- Ti at the coincidence interface of Ir(111) with Ti(0001), most stable site, one solute atom per 1.02 nm², matched at 16:13 surface cells, rotated by 13.9°, Ti strained by 2.7% and 2.7%: r2SCAN (remark: an idealized interface, with no sites tried inside the Ti; the interface's composition is only metastable) minimum Ti-Ir distance from the solute 2.69 Å, Bader charge of solute Ti 1.61 e, μ_Hirshfeld(Ti solute) 0.00 μB, Voronoi volume VV of solute Ti 14.3 Å³